Calculated properties

Experimentally, TlTe (tetragonal, I4/mcm) has a density of 8.42 g/cm³.
Task: estimate the r2SCAN meta-GGA result for thallium monotelluride (TlTe) (I4/mcm).
Answer: crystallographic density Dx 8.02 g/cm3, E_hull (compound itself excluded from the hull) 12 meV atom⁻¹ and E_coh 2.45 eV atom⁻¹

Q: What does r2SCAN meta-GGA give for Lu3AlO6 (Cmc21)?
A: The crystallographic density Dx is 8.74 g/cm3, the E_hull (compound itself excluded from the hull) is 30 meV atom⁻¹ and the E_coh is 7.07 eV atom⁻¹.

Task: estimate the r2SCAN meta-GGA result for La6Pt3Cd2As7 (R3m).
Answer: crystallographic density Dx 8.06 g/cm3, E_hull (compound itself excluded from the hull) 30 meV atom⁻¹, E_coh 4.86 eV atom⁻¹ and N(EF) 0.24 per eV per atom

Q: What does r²SCAN+U give for AgWF8 (P21/m)?
A: The crystallographic density Dx is 5.41 g/cm3 and the E_hull (compound itself excluded from the hull) is 45 meV atom⁻¹.